DFT results

[r²SCAN+rVV10] orthorhombic ZnSiN2 (010) on cubic Ar (100): W_sep = 0.207 J/m², shortest distance across the interface = 2.99 Å, interface dipole barrier = 0.640 eV
[r²SCAN+rVV10] Pm-3m MgAg(100) on F-43m SiC(110) (remark: this method failed a lab check: work of separation): W_sep = 2.07 J/m²
[r²SCAN+rVV10] P4/mmm TiAl(001) on F-43m GaSb(100) (remark: this method failed a lab check: work of separation): W_sep = 3.15 J/m²
[r²SCAN+rVV10] cubic Au (110) on cubic CsAu (110) (remark: this method failed a lab check: work of separation): W_sep = 1.26 J/m²
[r²SCAN+rVV10] cubic BeTe (100) on tetragonal Sr3Ti2O7 (001): W_sep = 1.69 J/m², shortest distance across the interface = 1.50 Å, interface dipole barrier = 4.10 eV
[r²SCAN+rVV10] hexagonal Cd (0001) on cubic Lu2O3 (110) (remark: this method failed a lab check: work of separation): W_sep = 0.821 J/m²
[r²SCAN+rVV10] Fd-3m Si(110) on Pnma YScO3(100): W_sep = 1.54 J/m², shortest distance across the interface = 1.75 Å, interface dipole barrier = 2.81 eV
[r²SCAN+rVV10] cubic IrP3 (100) on tetragonal BaTe3 (001): W_sep = 1.07 J/m², shortest distance across the interface = 2.53 Å, interface dipole barrier = 0.373 eV
[r²SCAN+rVV10] cubic HoTl (111) on cubic NbN (100), fit 2: W_sep = 1.83 J/m², shortest distance across the interface = 2.23 Å, work function difference (HoTl minus NbN) = -0.276 eV
[r²SCAN+rVV10] orthorhombic MgGeN2 (010) on hexagonal InGaO3 (0001): W_sep = 2.25 J/m², shortest distance across the interface = 1.73 Å, interface dipole barrier = -0.460 eV
[r²SCAN+rVV10] tetragonal PtS (001) on cubic MgO (100): W_sep = 0.350 J/m², shortest distance across the interface = 2.79 Å, interface dipole barrier = 0.207 eV
[r²SCAN+rVV10] cubic Cu3VS4 (110) on monoclinic TaON (100): W_sep = 0.705 J/m², shortest distance across the interface = 1.92 Å, interface dipole barrier = -0.576 eV
[r²SCAN+rVV10] cubic LiZnP (110) on cubic MgAl2O4 (110): W_sep = 1.28 J/m², shortest distance across the interface = 1.85 Å, interface dipole barrier = 0.333 eV
[r²SCAN+rVV10] tetragonal Nb3Si2 (111) on cubic K2O (110) (remark: this method failed a lab check: work of separation): W_sep = 1.52 J/m²
[r²SCAN+rVV10] cubic NbIr3 (111) on cubic LaMg3 (111): W_sep = 3.67 J/m², shortest distance across the interface = 2.63 Å, work function difference (NbIr3 minus LaMg3) = 1.72 eV
[r²SCAN+rVV10] cubic AlP (110) on cubic RuSi (110): W_sep = 2.10 J/m², shortest distance across the interface = 2.16 Å, interface dipole barrier = -0.534 eV
[r²SCAN+rVV10] tetragonal TlInSe2 (100) on cubic InP (111)B: W_sep = 0.567 J/m², shortest distance across the interface = 2.29 Å, interface dipole barrier = -0.678 eV
[r²SCAN+rVV10] cubic HfRu (110) on cubic LaPd3 (100): W_sep = 3.80 J/m², shortest distance across the interface = 2.56 Å, work function difference (HfRu minus LaPd3) = -0.257 eV
[r²SCAN+rVV10] orthorhombic CsS (101) on cubic InP (110): W_sep = 0.523 J/m², shortest distance across the interface = 2.65 Å, interface dipole barrier = -3.64 eV
[r²SCAN+rVV10] cubic Ag (111) on trigonal BaMg2Sb2 (0001) (remark: this method failed a lab check: work of separation): W_sep = 1.15 J/m²
[r²SCAN+rVV10] F-43m ZnS(110) on R-3m KTbS2(10-11): W_sep = 0.269 J/m², shortest distance across the interface = 2.35 Å, interface dipole barrier = 1.50 eV
[r²SCAN+rVV10] tetragonal K2MgH4 (001) on rhombohedral InSe (0001): W_sep = 0.193 J/m², shortest distance across the interface = 3.30 Å, interface dipole barrier = -0.553 eV
[r²SCAN+rVV10] cubic Au (111) on hexagonal TaSi2 (10-11): W_sep = 2.78 J/m², shortest distance across the interface = 2.41 Å, work function difference (Au minus TaSi2) = 0.578 eV
[r²SCAN+rVV10] Pm-3m LaB6(111) on Fm-3m LaMg3(110): W_sep = 1.59 J/m², shortest distance across the interface = 2.37 Å, work function difference (LaB6 minus LaMg3) = 0.130 eV
[r²SCAN+rVV10] cubic Pd (110) on tetragonal SnO2 (110) (remark: this method failed a lab check: work of separation): W_sep = 1.66 J/m²
[r²SCAN+rVV10] cubic Ta (110) on tetragonal Sr2TiO4 (001) (remark: this method failed a lab check: work of separation): W_sep = 1.77 J/m²
[r²SCAN+rVV10] hexagonal BN (0001) on cubic InAs (110): W_sep = 0.246 J/m², shortest distance across the interface = 3.39 Å, interface dipole barrier = -0.246 eV
[r²SCAN+rVV10] Cmcm VB(111) on Fm-3m Cu(100), fit 2: W_sep = 3.78 J/m², shortest distance across the interface = 1.99 Å, work function difference (VB minus Cu) = 0.0452 eV
[r²SCAN+rVV10] Pnma MoO3(100) on Cc Cu2SiSe3(010): W_sep = 0.599 J/m², shortest distance across the interface = 1.67 Å, interface dipole barrier = 1.46 eV
[r²SCAN+rVV10] Fm-3m Pt(100) on I4/mcm Cr5B3(101): W_sep = 5.72 J/m², shortest distance across the interface = 2.03 Å, work function difference (Pt minus Cr5B3) = 1.30 eV
[r²SCAN+rVV10] orthorhombic Ga (111) on hexagonal Ru (10-11): W_sep = 4.34 J/m², shortest distance across the interface = 2.57 Å, work function difference (Ga minus Ru) = -0.695 eV
[r²SCAN+rVV10] cubic SrTe (100) on orthorhombic Ca2SnO4 (010): W_sep = 0.929 J/m², shortest distance across the interface = 2.38 Å, interface dipole barrier = -0.791 eV